Calculated properties

Calculations on Pb2UTeO8 in P21/c with r2SCAN yield an energy above hull of 0.0 meV/atom, a cohesive energy of 4.98 eV/atom, a density of 8.41 g/cm³ and a formation energy with spin-orbit coupling of -1.923 eV/atom.
Calculations on Cr1 O4 Zn1 in Cmcm with r2SCAN yield an energy above hull of 0.0 meV/atom, a cohesive energy of 4.49 eV/atom and a density of 4.21 g/cm³.
In the lab, P (I-43m) shows a cohesive energy of 316.3 kJ/mol (298 K, atomization enthalpy of standard state). In the lab, P (P4 molecular solid) shows a density of 1.82 g/cm³ (298 K). Calculations on P in Pm with r²SCAN+rVV10 yield an energy above hull of 98 meV/atom, a cohesive energy of 3.45 eV/atom and a density of 2.08 g/cm³.
With r2SCAN, we obtain for Cr2 O8 Rb2 Sr1 in R-3m an energy above hull of 0.0 meV/atom, a cohesive energy of 4.87 eV/atom and a density of 3.93 g/cm³.